Crystal  Case  Method  Remark  Thermodynamic threshold (T = 0 K) [eV]
electron-induced dipolar dissociation of gaseous MnO2F into F⁻ and MnO2⁺  -  CCSD(T)//ωB97X-D3(BJ)  not checked against measurements; some of this molecule's thresholds have a large triples correction; a ground state's spin is unsure; spin-contaminated  11.28
gas-phase dissociative electron attachment e⁻ + SiH3(dmp) → SiH3 + dmp⁻  dmp: 3-dimethylaminopropyl  B2GP-PLYP-D3(BJ)//ωB97X-D3(BJ)  not checked against measurements  3.66
gas-phase dissociative ionization e⁻ + tBuCHO → CH3C(CH2)(CH3)CHO⁺ (rearranged) + H + 2 e⁻  parent molecule: 2,2-dimethylpropanal  PBE0-D3(BJ)//ωB97X-D3(BJ)  -  10.80
ionizing electron–RhH(CO) collision producing RhH + CO⁺ + 2e in the gas phase  -  r2SCAN-D4//ωB97X-D3(BJ)  not checked against measurements  16.22
appearance of Cl⁺ from gaseous AlCl(NH3) under electron impact (co-products: Al(NH3) + 2 e⁻)  -  ωB97M-V//ωB97X-D3(BJ)  not checked against measurements; a structure keeps a stray imaginary mode  18.25
gas-phase dissociative electron attachment e⁻ + W(NtBu)2(NMe2) → W(NtBu)2⁻ + NMe2  -  PBE0-D3(BJ)//ωB97X-D3(BJ)  not checked against measurements  2.72
gas-phase dissociative electron attachment e⁻ + SiMe → Si + CH3⁻  -  ωB97M-V//ωB97X-D3(BJ)  not checked against measurements  2.98
gas-phase dissociative ionization e⁻ + GaMe(NMe3) → Ga(NMe3) + CH3⁺ + 2 e⁻  -  B2GP-PLYP-D3(BJ)//ωB97X-D3(BJ)  not checked against measurements  12.36